Computed values

When a Zn atom (bonded to 3 O at 1.86 to 1.91 Å; 3.0 Å from the defect's centre; 1.6 Å into the amorphous InGaZn4O7 from the interface) at an O vacancy with added S (charge +6; 0.9 Å into the amorphous Al2O3 from the interface) in a stack of bilayer of a-Al2O3 on top of a-InGaZn4O7 is calculated with r2SCAN ΔSCF on HSE06 geometries (remark: atoms' shifts narrowly missed their lab check; one small model of the interface; includes a wider rearrangement of the stack; an unsure alignment; atoms move off their sites; the passivant doesn't stay bonded at the defect), the core-level Zn 2p binding-energy shift (relative to the mean line inside the amorphous InGaZn4O7 without the defect) is 1.65 eV.

We ran r2SCAN molecular dynamics on the recoil ejection of O from the surface of W(110), with half a layer of O in threefold hollows (2×1) (kick 25° from the outward normal at a random open azimuth to the O atom, which has 3 O-W bonds to the surface and is outermost, 1.13 nm² cell at 0 K) (remark: this method missed its lab check on differences between elements' cohesive energies) and found that its threshold recoil energy is 7.93 eV and its ratio of the threshold recoil energy to the frozen-atom removal energy is 1.07.

We ran DFT-HSE06 on a C dangling bond (backed by three Si, a C adatom over a second-layer C) with added OH near the interface of SiO2 on the polar faces of 4H-SiC (depth 0.4 Å from interface 1 into amorphous SiO2, 4H-SiC Si face (0001)) (remark: one site in one model; the site was built around H, so may be tight; a lower structure may be missing; its depth differs with its charge; not checked against measurements) and found that its passivation reaction energy (negative if exothermic) exchanging atoms with O2 molecules and H2 molecules (Fermi level at mid-gap of 4H-SiC) is -2.86 eV and its passivation reaction energy (negative if exothermic) from H2O, releasing 1/2 H2 (Fermi level at mid-gap of 4H-SiC) is -0.24 eV.

We ran RPBE//rev-vdW-DF2 on SiH3SiHSiH3 adsorbed on a silicon-terminated TaSi2(10-12) slab precovered with 9.2 chlorine atoms per nm² (supercell area of 1.53 nm²) (remark: the same calculation in rev-vdW-DF2 missed its lab check on clean surfaces; the surface itself rearranges; the layer rearranges into a higher form than its reference, and a lower one may exist; an adsorbate has partly split; an adsorbed state may be short-lived; the layer has a lower arrangement that the search missed; may include a further rebuilding of the surface; the layer is metastable) and found that its change in adsorption energy from the clean surface (positive if weaker) is 2.27 eV.

When the band of the O-H stretch of weakly hydrogen-bonded OH bonded to Si (the lower in wavenumber of 2 such; one mode per cell) at the reacting site before the step O-H* + SiH2I2 → O-SiH2I* + HI on α-cristobalite SiO2(101) with a single-silanol density of 4.9 nm⁻² (1.6 nm² surface cell) is calculated with DFT-PBEsol, the mean length of the stretching bonds is 0.984 Å.

We ran B3LYP-D4/C-PCM on TS3 (aq.) of Ge-O bond hydrolysis in cluster Ge(OH)3-OGe(OH)3 modelling GeO2 by neutral water (2 further explicit waters, in pure water, associative path; at this point: Ge-O breaks and 2 H transfers) and found that its Ge-O distance (bond to the leaving group) is 1.942 Å and its magnitude of the imaginary frequency is 548 cm-1.

When a complex of tin-site indium and tin-site antimony in rutile O2Sn (charge +1, spin 1/2, about Cs symmetry, nucleus: O with 2 Sn at 2.15 to 2.17 Å and 1 In at 2.28 Å, with the most spin) is calculated with DFT-HSE06, the principal ¹⁷O hyperfine value (smallest in size) is 78.2 MHz, the principal ¹⁷O hyperfine value (middle in size) is 79.4 MHz, the principal ¹⁷O hyperfine value (largest in size) is -314 MHz and the core-polarization part of the isotropic ¹⁷O hyperfine coupling is 113 MHz.

We ran optB88-vdW on rev-vdW-DF2 geometries on an ordered monolayer of the phosphonic acid C18H39O3P (R-PO(OH)2 → RPO3H* + ½ H2, R = octadecyl) on bare Nb(110) (5.21 molecules per nm², 2 per cell) (remark: this kind of calculation missed its lab check; such changes were mostly too negative; noisy by about 0.05 eV) and found that its change in work function on coating is -2.37 eV.

We ran HISS on aluminum-site potassium in wurtzite AlN (N↑ − N↓ equivalent to 0 μB at q = 0 and 1 μB at q = -1) (remark: the spin is unsure; may be a broken-symmetry spin state; such values missed their lab check) and found that its emission width at 0 K (electron capture at charge 0) is 0.55 eV and its emission width at 0 K (hole capture at charge -1) is 0.55 eV.

We ran HSE06 ΔSCF on r2SCAN geometries on a molybdenum interstitial in wurtzite GaN (charge +4, atom: Mo with 5 N at 1.75 to 2.26 Å and 5 Ga at 2.44 to 2.63 Å, part of the defect) (remark: such values missed their lab check, which had only other elements) and found that its core-level Mo 3d binding-energy shift (relative to Mo on Ga's site at charge +3) is -1.32 eV.

We ran harmonic transition-state theory on r2SCAN+rVV10//rev-vdW-DF2 on the reaction Al(C2H5)2(EtCp)* → Al(C2H5)(EtCp)* + C2H5* on Al-terminated Ni2Al3(10-11) (remark: the same calculation in rev-vdW-DF2 missed its lab check on barriers) and found that its log10 of the reaction probability per collision from the gas (300 °C) is 0.0.

When a complex of oxygen-site chlorine and zirconium-site niobium in monoclinic O2Zr in P21/c (charge +1, spin 1/2, on the O site with 3 Zr at a mean 2.09 Å, about C1 symmetry, nucleus: Zr with 7 O at 2.04 to 2.26 Å, 3.35 Å from the atom with the most spin) is calculated with DD-PBE0 on HSE06 geometries (remark: hardly checked against measurements for such a metal; the isotropic part lacks core polarization), the axial ⁹¹Zr hyperfine coupling b (A∥ = a + 2b) is 0.59 MHz.